## Zr3Hg (space group Pm-3n)
LDA (VWN) results
density of states N(E) averaged over approximately EF ± 0.2 eV: 0.736 states/eV per atom

## RuCoNiSi6 (space group Imm2)
DFT (LDA) results
density of states N(E) averaged over approximately EF ± 0.2 eV: 0.339 states/eV per atom

## Au2AgCu (space group Fm-3m)
DFT (r2SCAN) results
density of states N(E) averaged over approximately EF ± 0.2 eV: 0.265 states/eV per atom
Fermi velocity averaged over the Fermi surface: 12.97 10⁵ m/s

## AsNPbV (space group #156)
DFT (LDA) results
density of states N(E) averaged over approximately EF ± 0.2 eV: 0.562 states/eV per atom
Fermi velocity averaged over the Fermi surface: 5.348 10⁵ m/s
near-EF spin polarization: 20.19 %
maximum local spin moment: 1.134 μ_B

## CdSnTe2 (space group #187), at 2 GPa
rev-vdW-DF2 results
density of states N(E) averaged over approximately EF ± 0.2 eV: 0.358 states/eV per atom

## CoMnPd2 (space group #47), +0.5% uniaxial strain along [001]
AM05 results
density of states N(E) averaged over approximately EF ± 0.2 eV: 0.871 states/eV per atom
Fermi velocity averaged over the Fermi surface: 2.923 10⁵ m/s
near-EF spin polarization: -59.29 %
maximum local spin moment: 3.562 μ_B
energy difference ΔE with respect to the unstrained lattice: 0.266 meV/atom
σ (uniaxial, tension positive): 1.262 GPa

## tetragonal dimolybdenum boride, +2% biaxial strain in the (001) plane
DFT (r2SCAN) results
density of states N(E) averaged over approximately EF ± 0.2 eV: 0.709 states/eV per atom
energy difference ΔE with respect to the unstrained lattice: 15.31 meV/atom
average in-plane stress (σxx + σyy)/2 (tensile > 0): 9.625 GPa

## N3TiZr2 (space group #164)
DFT (r2SCAN) results
density of states N(E) averaged over approximately EF ± 0.2 eV: 0.342 states/eV per atom

## AlCu2Rh (space group #10), on the lattice of NiCu2Al
DFT (PBE) results
density of states N(E) averaged over approximately EF ± 0.2 eV: 0.404 states/eV per atom
Fermi velocity averaged over the Fermi surface: 5.442 10⁵ m/s

## Al2CuRh (space group #123), +2% biaxial strain in the (001) plane
DFT (r2SCAN) results
density of states N(E) averaged over approximately EF ± 0.2 eV: 0.325 states/eV per atom
Fermi velocity averaged over the Fermi surface: 6.529 10⁵ m/s
energy difference ΔE with respect to the unstrained lattice: 6.488 meV/atom
average in-plane stress (σxx + σyy)/2 (tensile > 0): 4.010 GPa

## MgPbPAs (space group R3m)
revTPSS results
density of states N(E) averaged over approximately EF ± 0.2 eV: 0.172 states/eV per atom
Fermi velocity averaged over the Fermi surface: 3.068 10⁵ m/s

## Bi2FeO6Ru (space group #12)
DFT (PBE) results
density of states N(E) averaged over approximately EF ± 0.2 eV: 0.546 states/eV per atom
near-EF spin polarization: -52.68 %
maximum local spin moment: 3.320 μ_B

## CoFe2Ni2Pt3 (space group #25)
AM05 results
density of states N(E) averaged over approximately EF ± 0.2 eV: 0.720 states/eV per atom
near-EF spin polarization: -47.60 %
maximum local spin moment: 3.037 μ_B

## GeSiCSn (space group Cm), +3% biaxial strain in the (001) plane, other dimensions held
DFT (PBE) results
density of states N(E) averaged over approximately EF ± 0.2 eV: 0.093 states/eV per atom
energy difference ΔE with respect to the unstrained lattice: 19.36 meV/atom
average in-plane stress (σxx + σyy)/2 (tensile > 0): 5.218 GPa

## Fe3Pd2Re3 (space group #38)
DFT (PBEsol) results
density of states N(E) averaged over approximately EF ± 0.2 eV: 0.848 states/eV per atom
near-EF spin polarization: 28.64 %
maximum local spin moment: 1.890 μ_B

## N2VW (space group #166)
WC results
remark: doubtful
density of states N(E) averaged over approximately EF ± 0.2 eV: 0.795 states/eV per atom
Fermi velocity averaged over the Fermi surface: 4.393 10⁵ m/s

## Co2Ta (space group #227)
WC results
density of states N(E) averaged over approximately EF ± 0.2 eV: 1.542 states/eV per atom
maximum local spin moment: 0.000 μ_B

## Fe3Mn (space group #12), -0.75% uniaxial strain along [100]
TPSS results
density of states N(E) averaged over approximately EF ± 0.2 eV: 1.619 states/eV per atom
Fermi velocity averaged over the Fermi surface: 2.923 10⁵ m/s

## S2SeTi3 (space group #187), +0.5% uniaxial strain along [0001]
rSCAN results
remark: doubtful
density of states N(E) averaged over approximately EF ± 0.2 eV: 0.185 states/eV per atom

## CoNiPt2 (space group #65), +2% biaxial strain in the (010) plane
DFT (PBEsol) results
density of states N(E) averaged over approximately EF ± 0.2 eV: 1.245 states/eV per atom
Fermi velocity averaged over the Fermi surface: 2.947 10⁵ m/s
near-EF spin polarization: -64.62 %
maximum local spin moment: 2.017 μ_B
energy difference ΔE with respect to the unstrained lattice: 9.596 meV/atom
average in-plane stress (σxx + σyy)/2 (tensile > 0): 6.060 GPa

## Ag6SnZn (space group #25)
PW91 results
density of states N(E) averaged over approximately EF ± 0.2 eV: 0.335 states/eV per atom

## zinc-blende niobium mononitride
DFT (PBE) results
density of states N(E) averaged over approximately EF ± 0.2 eV: 0.674 states/eV per atom

## hcp zinc metal, -2% uniaxial strain along [0001]
PBE+D3(BJ) results
density of states N(E) averaged over approximately EF ± 0.2 eV: 0.187 states/eV per atom
Fermi velocity averaged over the Fermi surface: 14.23 10⁵ m/s
σ (uniaxial, tension positive): -2.150 GPa

## LaGa3Te4 (space group I422)
DFT (PBE) results
density of states N(E) averaged over approximately EF ± 0.2 eV: 0.339 states/eV per atom